- Sr3O2Te (P-3m1): mBJ calculated band gap 1.44 eV
- zinc-blende GaN: GGA-PBEsol ρ_calc 6.109 g cm⁻³, avg. NN distance r_NN 1.948 angstrom, lattice constant a 4.499 angstrom, minimum pair distance r_min around Ga sites 1.948 angstrom; vs expt.: density = 6.02 g/cm³ (zinc blende, 300 K, X-ray density), a = 4.52 Å (β)
- ordered Mg₀.₅Hg₀.₅Se (P3m1), ε_[11̄00] = -1.5%, uniaxial: PW91 V/N 28.6 Å3/atom
- ZrSnGe₄Si₂O₁₆ (Cm), ε_[001] = -2.4%, uniaxial: GGA-PBEsol V/N 9.7 Å3/atom
- rock-salt InN (Fm-3m), on the lattice of HfN: GGA-PBE Hill-averaged shear modulus G_H 132.9 GPa, E_VRH 341.4 GPa, elastic tensor component C12 175.6 GPa, elastic tensor component C44 132.5 GPa, polycrystalline transverse sound velocity 3.805 km s⁻¹
- Sr2Fe2O5 (P4/mmm): HSE largest local magnetic moment (spin contribution) 4.171 μB; vs expt.: Sr2Fe2O5 (Pnma): ordered moment = 4.5 μB (for Fe, 77 K)
- ScInO₃ (R3̄c): GGA-PBE lattice constant a 5.552 angstrom, lattice parameter c 14.25 angstrom, ρ_calc 5.439 g cm⁻³, avg. NN distance r_NN 2.073 angstrom
- ZrGeO₄ (P2₁2₁2): HSE06@PBE calculated E_g (direct) 4.511 eV